DFT results

Within HSEsol, tremolite (Ca$_{2}$Mg$_{5}$Si$_{8}$O$_{22}$(OH)$_{2}$) is found to have a calculated band gap of 6.9 eV.